[DFT (r2SCAN)] lanthanum praseodymium cobalt phosphide (LaPr3Co8P8) in P4/mmm: energy of formation = -0.99 eV/atom
[an optimally tuned hybrid with spin-orbit coupling] tungsten selenide (WSe2) in P63/mmc: theoretical band gap = 1.01 eV; vs expt.: band gap = 1.2 eV (indirect)
[the study of a defect (r²SCAN, along one configuration coordinate)] calcium niobium oxide (Ca2Nb2O7) in P21, P at the O position: width of the defect's emission band at half its height, at 300 K = 0.62 eV, defect's Huang-Rhys factor = 14.3
[r²SCAN+rVV10] barium lanthanum zinc oxide (BaLa2ZnO5) in I4/mcm: energy of formation = -3.13 eV/atom
[DFT (r2SCAN)] double perovskite Ca2ScNbO6: bulk modulus = 166 GPa
[r²SCAN+rVV10] intermetallic Sc2CuGa8 (100) surface in P4/mmm: surface energy = 1.16 J/m2
[HSEsol] Cd8Si8Sb15As in C2: energy of formation = 0.01 eV/atom
[DFT (r2SCAN)] gadolinium nickel aluminum boride (GdNi3AlB) in P6/mmm, (11-22) surface: surface energy = 1.68 J/m2
[DFT (r2SCAN)] intermetallic Hf3Zr2Ga3 in P63/mcm: largest atomic moment = 0.22 μB, magnetisation = 0.08 T, size of the spin polarisation at Fermi level = 3 %, lead of parallel spins over the best other order = 6 meV per magnetic atom
[DFT (r2SCAN)] thallium vanadium oxide (TlV4O10) in C2/m (remark: the magnetic order is undecided): net moment = 0.00 μB/atom
[r²SCAN+rVV10] 4Hb-TaSe2 in P63/mmc: exfoliation energy = 24.45 meV/Å²
[derived from HSE06, and from the study of self-trapping (r²SCAN, with the carrier's self-interaction removed), with any spin-orbit correction] MgZrO3 in R-3: theoretical band gap, with any spin-orbit shift, less the depth of the self-trapped electron's level = 4.37 eV
[DFT (r2SCAN)] K3AsS3 in P213, neutral S vacancy: change of the net moment by a vacancy = 0.00 μB
[HSE06 with spin-orbit coupling where it matters, averaged at 300 K, over all directions] Al8SbAs7 in F-43m: mean hole mass in HSE06 = 0.50 mₑ
[r²SCAN+rVV10] SrSn3Se4 in Pm: volume = 27.9 Å³/atom
[DFT (r2SCAN)] silver mercury aluminum sulfide (AgHg2AlS4) in I-42m: energy of formation = -0.55 eV/atom
[r²SCAN+rVV10] cadmium zinc sulfide (Cd2ZnS3) in Cmc21: electrons' least distance to the next band, among the states near their edge = 1.28 eV, electron mass in the lightest direction = 0.17 mₑ, electron mass in the heaviest direction = 0.18 mₑ, distance from the electrons' edge to the other spin's = 0.00 eV, electrons' distance to the next band at their edge = 1.36 eV, holes' least distance to the next band, among the states near their edge = 0.00 eV
[r²SCAN+rVV10] terbium mercury selenide (Tb5HgSe4) in I4/m, (110) surface: work function = 2.79 eV
[DFT (r2SCAN)] C3 N1 Ti8 in P63mc: theoretical band gap = 0.00 eV
[r²SCAN+rVV10] silver bismuth tungsten selenide (Ag18Bi5WSe18) in P1: largest atomic moment = 1.09 μB, magnetisation = 0.04 T
[DFT (r2SCAN)] C3 Si1 Zr4 in P63/mmc, neutral vacancy on the C sublattice: change of the net moment by a vacancy = 0.00 μB
[r²SCAN+rVV10] silver cadmium indium selenide (AgCdInSe3) in Cm: volume = 27.9 Å³/atom
[DFT (r2SCAN)] Ag1 Ge2 O48 Si21 in P1: largest atomic moment = 0.32 μB, magnetisation = 0.01 T
[DFT (r2SCAN)] Ca1 La3 O4 Se3 (013) surface in Amm2: surface energy = 0.60 J/m2
[HSE06 with spin-orbit coupling where it matters, over all directions] high-temperature BaSiO3: mean electron mass = 0.44 m_e
[DFT (r2SCAN)] lutetium indium oxide (Lu3InO) in Pm-3m: bulk modulus = 94 GPa
[HSE06 without dispersion (on r²SCAN+U+rVV10's structures)] haydeeite (Cu3Mg(OH)6Cl2), scheme: MBD-FI, parts: layers: exfoliation energy in HSE06 without a dispersion term = 23.5 meV/Å²
[r²SCAN+rVV10] PdGeS in Pca21, neutral S vacancy, S-rich: defect formation energy = 2.80 eV
[DFT (r2SCAN)] platinum silicide (Pt3Si) in C2/m, Be interstitial defect: binding energy of one added Be atom = -0.68 eV, volume that one added Be atom takes up = 14.5 Å³, change of the cell's net moment with one Be atom added = 0.00 μB
[DFT (r2SCAN)] LiTh2Si2 in P4/mbm: energy of formation = -0.63 eV/atom
[DFT (r2SCAN)] PtZn2Al in F-43m: energy of formation = -0.43 eV/atom
[HSE06+D3] potassium tin selenide (K2SnSe3) in P-1: volume = 31.0 Å³/atom